Calculated properties

- Sn2STe (C2/m, no. 12), with the lattice vectors of Ge2STe: DFT-PBEsol mean distance to the nearest neighbour 2.780 Å, mean distance from the Sn site to its 6 nearest neighbours 2.842 Å
- CrVS4 (P-6m2, no. 187), applied [11-20]–[0001] shear of +4.5%: PBE+D3(BJ) mean distance to the nearest neighbour 2.307 Å, shortest distance from Cr to its first shell of neighbours 2.291 Å, longest distance from Cr to its first shell of neighbours 2.295 Å
- Ti4Si3Ge (Cmmm, no. 65), applied [010]–[001] shear of +3.6%: DFT (LDA) mean distance to the nearest neighbour 2.587 Å, shortest distance from Si to its first shell of neighbours 2.563 Å, longest distance from Si to its first shell of neighbours 2.872 Å
- WSe2, atomically thin sheet: DFT-PBE mean distance to the nearest neighbour 2.550 Å, height between the outermost atoms 3.361 Å, lattice constant a 3.322 Å, mean distance from the W site to its 6 nearest neighbours 2.550 Å
- Ge3Si5 (P3m1, no. 156), applied [1-100]–[0001] shear of +1.12%: DFT-PBEsol mean distance to the nearest neighbour 2.383 Å, shortest distance from Si to its first shell of neighbours 2.368 Å, longest distance from Si to its first shell of neighbours 2.421 Å
- GaAlP2 (R3m, no. 160), applied [0001]–[1-100] shear of +1.2%: DFT-PBEsol mean distance to the nearest neighbour 2.294 Å, shortest distance from Al to its first shell of neighbours 2.375 Å, longest distance from Al to its first shell of neighbours 2.507 Å
- SnSiO4 (C2, no. 5), (100) in-plane biaxial strain of +3%, no out-of-plane cell relaxation: DFT-PBE mean distance to the nearest neighbour 1.712 Å, shortest distance from Si to its first shell of neighbours 1.627 Å, longest distance from Si to its first shell of neighbours 1.641 Å
- TiBi (Fm-3m, no. 225), with the lattice vectors of ScBi: DFT-PBEsol mean distance to the nearest neighbour 2.970 Å, mean distance from the Ti site to its 6 nearest neighbours 2.970 Å
- CuSn3O4 (P4mm), +1.6% biaxial strain in the (001) plane, other dimensions held: r²SCAN+D3(BJ) mean distance to the nearest neighbour 2.133 Å, shortest distance from Sn to its first shell of neighbours 2.223 Å, longest distance from Sn to its first shell of neighbours 2.248 Å
- Hg2MgSTe2 (Imm2, no. 44), under uniaxial strain of +2% in the [100] direction, other dimensions fixed: DFT-PBEsol mean distance to the nearest neighbour 2.680 Å, shortest distance from Hg to its first shell of neighbours 2.638 Å, longest distance from Hg to its first shell of neighbours 2.827 Å
- RuNiGe2 (P4/mmm), +3.6% shear strain between [110] and [001]: DFT-PBEsol mean distance to the nearest neighbour 2.497 Å, shortest distance from Ge to its first shell of neighbours 2.472 Å, longest distance from Ge to its first shell of neighbours 3.009 Å
- Al2SeS, atomically thin sheet, in-plane strain: +2%, biaxial: DFT-PBE mean distance to the nearest neighbour 2.422 Å, height between the outermost atoms 4.751 Å, shortest distance from Al to its first shell of neighbours 2.379 Å, longest distance from Al to its first shell of neighbours 2.589 Å
- Fe3Co3Pb2C2 (Pmmm, no. 47), (100) in-plane biaxial strain of +1.5%, no out-of-plane cell relaxation: DFT-PBEsol mean distance to the nearest neighbour 2.101 Å, shortest distance from Fe to its first shell of neighbours 1.923 Å, longest distance from Fe to its first shell of neighbours 1.968 Å
- SbBP2 (P3m1, no. 156), with the lattice vectors of AlBP2: DFT-PBEsol mean distance to the nearest neighbour 2.074 Å, mean distance from the Sb site to its 4 nearest neighbours 2.483 Å
- TiNiGe (F-43m, no. 216), with the lattice vectors of TiNiSn: DFT-PBEsol mean distance to the nearest neighbour 2.540 Å, mean distance from the Ge site to its 4 nearest neighbours 2.540 Å
- GeCO4 (P4/nbm, no. 125), with the lattice vectors of SnCO4: DFT-PBE mean distance to the nearest neighbour 1.549 Å, mean distance from the Ge site to its 8 nearest neighbours 2.251 Å
- Ga3N2P (P3m1), -3% biaxial strain in the (0001) plane, other dimensions held: DFT-PBEsol mean distance to the nearest neighbour 2.007 Å, shortest distance from N to its first shell of neighbours 1.923 Å, longest distance from N to its first shell of neighbours 1.984 Å
- ScPb2BiO6 (Fm-3m, no. 225), with the lattice vectors of ScPb2TaO6: DFT-PBE mean distance to the nearest neighbour 2.212 Å, mean distance from the Bi site to its 6 nearest neighbours 2.059 Å
- ZrWMo4N6 (P3m1, no. 156), under uniaxial strain of +3% in the [1-100] direction, other dimensions fixed: DFT-r2SCAN mean distance to the nearest neighbour 2.192 Å, shortest distance from N to its first shell of neighbours 2.171 Å, longest distance from N to its first shell of neighbours 2.326 Å
- Ge7C (C2/m, no. 12), (001) in-plane biaxial strain of +2.25%, no out-of-plane cell relaxation: DFT-PBEsol mean distance to the nearest neighbour 2.206 Å, shortest distance from C to its first shell of neighbours 2.055 Å, longest distance from C to its first shell of neighbours 2.131 Å
- HfSiC2 (P63mc, no. 186), with the lattice vectors of TiSiC2: DFT-PBEsol mean distance to the nearest neighbour 1.877 Å, mean distance from the Hf site to its 4 nearest neighbours 2.042 Å
- Cd2AlNbS6 (R3, no. 146), (11-20) in-plane biaxial strain of +1.5%, no out-of-plane cell relaxation: DFT-PBE mean distance to the nearest neighbour 2.424 Å, shortest distance from Al to its first shell of neighbours 2.405 Å, longest distance from Al to its first shell of neighbours 2.509 Å
- TiSSe, atomically thin sheet, uniaxial strain of -1.5% in the sheet plane, transverse to the shortest primitive vector: DFT-PBEsol mean distance to the nearest neighbour 2.429 Å, height between the outermost atoms 2.990 Å, shortest distance from Se to its first shell of neighbours 2.538 Å, longest distance from Se to its first shell of neighbours 2.553 Å, transverse strain in the plane 0.290 %
- Co3Pd2Ni3 (Pm), +2% biaxial strain in the (001) plane, other dimensions held: DFT-PBE mean distance to the nearest neighbour 2.521 Å, shortest distance from Ni to its first shell of neighbours 2.470 Å, longest distance from Ni to its first shell of neighbours 2.753 Å